Simulation summary

formula; system; functional; remark; result
O vacancy near the interface of amorphous Al2O3 on one-layer WSe2; 2.1 Å into the amorphous Al2O3 from interface 1, total charge +1, reaction: H in the O vacancy → the vacancy + H on a nearby anion; r2SCAN+rVV10 + harmonic transition-state theory; "one path at one site in one model; may include a change elsewhere in the stack; an end point may not be fully relaxed; the path dips below its start; the reactants have a lower arrangement; only H's modes are counted, with one too many at the saddle; no tunnelling; not checked against measurements"; "forward H/D kinetic isotope effect at 125 °C 0.7; forward H/D kinetic isotope effect at 400 °C 0.8"
Ge DB backed by three Ge atoms near the Ge(001)/HfO2 interface; 0.7 Å into the Ge from interface 2, the lower (001) face of Ge against HfO2, total charge -1, reaction: Ge-H + H in a bond of the channel → bare Ge + H2; r2SCAN + harmonic transition-state theory; "one path at one site in one model; the bonds that change differ from those named; only H's modes are counted; no tunnelling; not checked against measurements"; "forward H/D kinetic isotope effect at 125 °C 2.9; forward H/D kinetic isotope effect at 400 °C 2.0; ratio of reverse rate constants for H and D, kr(H)/kr(D), at 125 °C 3.2; ratio of reverse rate constants for H and D, kr(H)/kr(D), at 400 °C 2.5"
•Ga≡N3 defect near the interface of SiO2 on polar-face Al0.25Ga0.75N; 0.6 Å into the Al0.25Ga0.75N from interface 1, the metal face, (0001), of Al0.25Ga0.75N against SiO2, total charge 0, reaction: Ga-H + H′2 → Ga-H′ + HH′; r2SCAN + harmonic transition-state theory; "one path at one site in one model; more than one step, with one saddle converged; only H's modes are counted, with one too many at the saddle; no tunnelling; not checked against measurements"; "forward H/D kinetic isotope effect at 125 °C 1.7; forward H/D kinetic isotope effect at 400 °C 1.5; ratio of reverse rate constants for H and D, kr(H)/kr(D), at 125 °C 1.7; ratio of reverse rate constants for H and D, kr(H)/kr(D), at 400 °C 1.5"
a regular Si-O bond near the interface of SiO2 on Si0.5Ge0.5(001) strained to Si; 0.8 Å into the amorphous SiO2 from interface 1, total charge 0, reaction: among the atoms of Si-O + H2O, a step that breaks O-H and forms Si-O, Si-O and O-H; r2SCAN + harmonic transition-state theory; "one path at one site in one model; a more direct path may be much lower; only H's modes are counted, with one too many at the saddle; no tunnelling; not checked against measurements"; "forward H/D kinetic isotope effect at 125 °C 1.9; forward H/D kinetic isotope effect at 400 °C 1.4; ratio of reverse rate constants for H and D, kr(H)/kr(D), at 125 °C 1.7; ratio of reverse rate constants for H and D, kr(H)/kr(D), at 400 °C 1.4"
a Si dangling bond (backed by three Si) near the interface of HfSiO4 on Si(001); 0.6 Å into the Si from interface 1, the upper (001) face of Si against HfSiO4, total charge -1, reaction: Si-H + H in a bond of the channel → bare Si + H2; r2SCAN + harmonic transition-state theory; "one path at one site in one model; the bonds that change differ from those named; only H's modes are counted; no tunnelling; the same calculation in HSE06 missed its lab check"; "forward H/D kinetic isotope effect at 125 °C 3.5; forward H/D kinetic isotope effect at 400 °C 2.2; ratio of reverse rate constants for H and D, kr(H)/kr(D), at 125 °C 3.8; ratio of reverse rate constants for H and D, kr(H)/kr(D), at 400 °C 2.6"
an O vacancy near the interface of amorphous SiO2 on β-Ga2O3(-201); 1.7 Å into the β-Ga2O3 from interface 1, total charge +2, reaction: H in the O vacancy + H on a nearby anion → the vacancy + H2; r2SCAN + harmonic transition-state theory; "one path at one site in one model; the reactants have a lower arrangement; only H's modes are counted; no tunnelling; not checked against measurements"; "forward H/D kinetic isotope effect at 125 °C 3.5; forward H/D kinetic isotope effect at 400 °C 2.2"
O vacancy in the interface region of SiO2 on Si(001), model 3; 0.1 Å into the amorphous SiO2 from interface 1, total charge +1, reaction: Si-H-Si → Si-Si + H on a nearby anion; r2SCAN + harmonic transition-state theory; "one path at one site in one model; more than one step, with one saddle converged; only H's modes are counted; no tunnelling; not checked against measurements"; "forward H/D kinetic isotope effect at 125 °C 2.4; forward H/D kinetic isotope effect at 400 °C 1.8; ratio of reverse rate constants for H and D, kr(H)/kr(D), at 125 °C 5.0; ratio of reverse rate constants for H and D, kr(H)/kr(D), at 400 °C 2.6"
missing O atom near the interface of Al2O3 on In0.5Ga0.5As(001) terminated by cations; 1.0 Å into the amorphous Al2O3 from interface 1, the upper cation-terminated (001) face of In0.5Ga0.5As against Al2O3, total charge 0, reaction: the O vacancy + H2 → 2 H on its cations; r2SCAN + harmonic transition-state theory; "one path at one site in one model; only H's modes are counted; no tunnelling; not checked against measurements"; "forward H/D kinetic isotope effect at 125 °C 2.4; forward H/D kinetic isotope effect at 400 °C 2.1; ratio of reverse rate constants for H and D, kr(H)/kr(D), at 125 °C 2.0; ratio of reverse rate constants for H and D, kr(H)/kr(D), at 400 °C 1.6"
first-layer C_Si antisite with one dangling bond and three C nearest neighbors close to the SiO2 interface on the polar surfaces of 4H-SiC (model 4); 0.9 Å into the 4H-SiC from interface 1, the Si face, (0001), of 4H-SiC against SiO2, total charge 0, reaction: C-H + NH3 → C-NH2 + H2; r2SCAN + harmonic transition-state theory; "one path at one site in one model; the bonds that change differ from those named; only H's modes are counted; no tunnelling; not checked against measurements"; "forward H/D kinetic isotope effect at 125 °C 13.1; forward H/D kinetic isotope effect at 400 °C 4.3; ratio of reverse rate constants for H and D, kr(H)/kr(D), at 125 °C 2.5; ratio of reverse rate constants for H and D, kr(H)/kr(D), at 400 °C 2.2"
C dangling bond back-bonded to three Si atoms near the Al2O3/4H-SiC(0001) interface; 0.9 Å into the 4H-SiC from interface 2, the C face, (000-1), of 4H-SiC against Al2O3, total charge 0, reaction: C-H → bare C + H on a nearby anion; r2SCAN + harmonic transition-state theory; "one path at one site in one model; a higher saddle may be missing; only H's modes are counted, with one too many at the saddle; no tunnelling; the same calculation in HSE06 missed its lab check"; "forward H/D kinetic isotope effect at 125 °C 0.8; forward H/D kinetic isotope effect at 400 °C 0.9; ratio of reverse rate constants for H and D, kr(H)/kr(D), at 125 °C 0.9; ratio of reverse rate constants for H and D, kr(H)/kr(D), at 400 °C 0.9"
N-vacancy defect near the interface between HfO2 and GaN(0001); 6.2 Å into the GaN from interface 2, the N face, (000-1), of GaN against HfO2, total charge +2, reaction: H in the N vacancy → the vacancy + H on a nearby anion; r2SCAN + harmonic transition-state theory; "one path at one site in one model; an end point may not be fully relaxed; a higher saddle may be missing; only H's modes are counted; no tunnelling; not checked against measurements"; "forward H/D kinetic isotope effect at 125 °C 1.2; forward H/D kinetic isotope effect at 400 °C 1.3"
a regular Hf-O bond near the interface of orthorhombic Hf0.5Zr0.5O2(100) on amorphous SiO2; 0.2 Å into the orthorhombic Hf0.5Zr0.5O2 from interface 1, total charge 0, reaction: among the atoms of Hf-O + HF, a step that breaks Zr-O, Hf-O, Hf-O, Hf-O, Si-O and F-H and forms Zr-O, Hf-O, Hf-O, Si-F and O-H; r2SCAN + harmonic transition-state theory; "one path at one site in one model; a more direct path may be much lower; an end point may not be fully relaxed; only H's modes are counted, with one too many at the saddle; no tunnelling; not checked against measurements"; "forward H/D kinetic isotope effect at 125 °C 2.1; forward H/D kinetic isotope effect at 400 °C 1.6"